Simulation summary

Calculations on a F-for-O substitution (F_O) in Ca3ZrSi2O9 [P2_1/c, No. 14] (site 4e at 0.34 0.61 0.02) with HSE06 yield an E(+/0) - E_VBM of 5.34 eV, an E_CBM - E(+/0) of 0.99 eV, an E(0/-) - E_VBM of 6.14 eV and an E_CBM - E(0/-) of 0.20 eV.